Simulation summary

We ran r²SCAN on RbCoNiH6 [Imma] and found that its average volume per atom is 8.6 Å^3/atom.

When Cs2AgAuCl6 [C2/c, #15] is calculated with r²SCAN+rVV10, the magnetic moment per atom is 0.00 Bohr magnetons per atom.

When GdZnBr5 [P4/n] is calculated with r²SCAN+rVV10, the volumetric mass density is 4.78 g/cm3, the decomposition energy (negative if stable) is 51 meV/atom and the atomization energy per atom is 3.50 eV atom⁻¹.

When CuFeSe2 [Fmm2, #42] is calculated with r²SCAN, the E_form is -0.33 eV atom⁻¹.